First-principles data

crystal, case, theory, remark, lower limit of log10 of the uptake rate on Ru(0001) over that on SiOCH (150 °C), lower limit of log10 of the uptake rate on Ru(0001) over that on SiOCH (250 °C), lower limit of log10 of the uptake rate on Ru(0001) over that on SiOCH (350 °C), upper limit of log10 of the uptake rate on Ru(0001) over that on SiOCH (150 °C), upper limit of log10 of the uptake rate on Ru(0001) over that on SiOCH (250 °C), upper limit of log10 of the uptake rate on Ru(0001) over that on SiOCH (350 °C)
"bare Ru(0001) vs. methylated amorphous SiO2 standing in for SiOCH, σ(Si-CH3) = 2.8 nm⁻², σ(OH) = 1.4 nm⁻²", "initial uptake of (benzene)(1,3-cyclohexadiene)ruthenium after the inhibitor (dimethylamino)trimethylsilane (100 Pa; a layer with a one-molecule gap in each cell wherever it stays, which leaves SiOCH with none), precursor pressure of 10 Pa", transition-state theory on r2SCAN+rVV10 (no better than guessing on published processes), "this method missed its lab check on sticking probabilities; first steps on ideal surfaces, not a film's selectivity; one patch of a glass that a learned potential made; the limits are for a further step that takes 1 s or no time; the slab may have a lower form; this approach missed its lab check on selectivity; uptake on Ru(0001) may be too high; uptake on SiOCH may be too low", 9.9, 9.2, 8.8, 12.4, 13.8, 14.7